monoclinic Al₂O₃(100)/CuScO₂(112̄2), lattice match 2 / r2SCAN+rVV10 / interfacial work of separation 1.37 J/m^2 / shortest distance across the interface 1.82 Å / interface dipole 0.261 eV
ScPdSb(100)/MgO(100) / r2SCAN+rVV10 / interfacial work of separation 0.606 J/m^2 / shortest distance across the interface 2.34 Å / interface dipole 0.919 eV
CoSi(110)/Ru(101̄0), lattice match 2 / r2SCAN+rVV10 / interfacial work of separation 4.46 J/m^2 / shortest distance across the interface 2.29 Å / contact potential difference (CPD) 0.228 eV
Ni₃Ge(100)/Bi₂O₃(101̄) / r2SCAN+rVV10 (remark: this method failed a lab check: work of separation) / interfacial work of separation 1.30 J/m^2
ScPd₃(100)/Rb₂PaF₇(111̄) / r2SCAN+rVV10 (remark: this method failed a lab check: work of separation) / interfacial work of separation 0.801 J/m^2
P63/mmc Tb(0001) on R3m InSe(0001) / r2SCAN+rVV10 (remark: this method failed a lab check: work of separation) / interfacial work of separation 1.78 J/m^2
Im-3m V(100) on I4/mcm Ta2B(211), fit 2 / r2SCAN+rVV10 / interfacial work of separation 4.74 J/m^2 / shortest distance across the interface 2.17 Å / contact potential difference (CPD) -0.757 eV
Gd₂BiO₂(001)/GdScO₃(001) / r2SCAN+rVV10 (remark: this method failed a lab check: work of separation) / interfacial work of separation 1.56 J/m^2
Mo₂C(010)/AlF₃(011̄2) / r2SCAN+rVV10 (remark: this method failed a lab check: work of separation) / interfacial work of separation 1.15 J/m^2
F-43m HoAuSn(110) on I-42d CuInS2(110) / r2SCAN+rVV10 / interfacial work of separation 1.46 J/m^2 / shortest distance across the interface 2.54 Å / interface dipole -0.787 eV
ZnGa₂O₄(100)/Si(100) / r2SCAN+rVV10 / interfacial work of separation 2.39 J/m^2 / shortest distance across the interface 1.66 Å / interface dipole 1.09 eV
NiSb₂(101)/RuGa₂(010) / r2SCAN+rVV10 (remark: this method failed a lab check: work of separation) / interfacial work of separation 2.28 J/m^2
Rb₂HgO₂(001)/SrSnO₃(010) / r2SCAN+rVV10 / interfacial work of separation 1.66 J/m^2 / shortest distance across the interface 2.20 Å / interface dipole -4.51 eV
Ti₂GaN(0001)/TlAlF₄(001) / r2SCAN+rVV10 (remark: this method failed a lab check: work of separation) / interfacial work of separation 0.502 J/m^2
Cu₂ZnSiS₄(010)/ThSiO₄(100) / r2SCAN+rVV10 / interfacial work of separation 0.980 J/m^2 / shortest distance across the interface 2.02 Å / interface dipole 0.396 eV
Cu(100)/tetragonal PbTiO₃(100) / r2SCAN+rVV10 (remark: this method failed a lab check: work of separation) / interfacial work of separation 1.35 J/m^2
YGa₂(101̄1)/BAs(110) / r2SCAN+rVV10 (remark: this method failed a lab check: work of separation) / interfacial work of separation 1.58 J/m^2
ScGe(010)/Y₂C₃(110) / r2SCAN+rVV10 / interfacial work of separation 1.94 J/m^2 / shortest distance across the interface 2.16 Å / contact potential difference (CPD) 0.600 eV
P63/mmc Zr(0001) on Pnma SrCaSi(001) / r2SCAN+rVV10 (remark: this method failed a lab check: work of separation) / interfacial work of separation 1.73 J/m^2
LiGa(111)/Sm₂O₂S(0001) / r2SCAN+rVV10 (remark: this method failed a lab check: work of separation) / interfacial work of separation 0.789 J/m^2
Cmc21 ZrGeTe4(010) on P42/mnm SnO2(100) / r2SCAN+rVV10 / interfacial work of separation 0.228 J/m^2 / shortest distance across the interface 2.92 Å / interface dipole -1.32 eV
NbB₂(101̄1)/HgCdTe₂(100) [zincblende (110)] / r2SCAN+rVV10 (remark: this method failed a lab check: work of separation) / interfacial work of separation 0.886 J/m^2
MgSe(100)/CdCN₂(011̄2), lattice match 2 / r2SCAN+rVV10 / interfacial work of separation 0.612 J/m^2 / shortest distance across the interface 2.12 Å / interface dipole 0.580 eV
Sn(100)/Hf₅Te₄(110) / r2SCAN+rVV10 / interfacial work of separation 0.982 J/m^2 / shortest distance across the interface 3.02 Å / contact potential difference (CPD) 0.593 eV
I4/mcm W2B(101) on I4/m Nb5Se4(110) / r2SCAN+rVV10 / interfacial work of separation 2.46 J/m^2 / shortest distance across the interface 2.48 Å / contact potential difference (CPD) 0.681 eV
Te(101̄0)/SrMg₂As₂(101̄1) / r2SCAN+rVV10 / interfacial work of separation 0.486 J/m^2 / shortest distance across the interface 2.68 Å / interface dipole 0.896 eV
Fm-3m MgO(100) on R-3m Bi2Te3(0001) / r2SCAN+rVV10 / interfacial work of separation 0.315 J/m^2 / shortest distance across the interface 3.36 Å / interface dipole -0.320 eV
Co₂MnGe(111)/PtIn₂(111) / r2SCAN+rVV10 / interfacial work of separation 2.77 J/m^2 / shortest distance across the interface 2.47 Å / contact potential difference (CPD) -0.414 eV
HfMo₂(100)/PtSi(100) / r2SCAN+rVV10 / interfacial work of separation 5.00 J/m^2 / shortest distance across the interface 2.41 Å / contact potential difference (CPD) -1.55 eV
rock-salt NbN(100)/Cu₂GeSe₃(010) / r2SCAN+rVV10 (remark: this method failed a lab check: work of separation) / interfacial work of separation 1.31 J/m^2
LaCuO₂(112̄0)/TiO₂(100) (P4₂/mnm) / r2SCAN+rVV10 / interfacial work of separation 0.500 J/m^2 / shortest distance across the interface 2.68 Å / interface dipole -1.64 eV
PbSe(100)/Ba₂ZrO₄(001) / r2SCAN+rVV10 / interfacial work of separation 0.887 J/m^2 / shortest distance across the interface 2.72 Å / interface dipole 2.34 eV